DFT results

Zr2FeIr2CoAl2 (P-4m2) by PBEsol => density 10.44 g/cm³, mean distance to the nearest neighbour 2.668 Å, lattice constant a 4.356 Å, lattice constant c 6.169 Å, mean distance from the Zr site to its 8 nearest neighbours 2.669 Å
AgCaCl$_6$ (R$\bar{3}$m) by r2SCAN => density 2.697 g/cm³, mean distance to the nearest neighbour 2.496 Å, lattice constant a 10.54 Å, lattice constant c 6.920 Å, mean distance from the Ca site to its 6 nearest neighbours 2.772 Å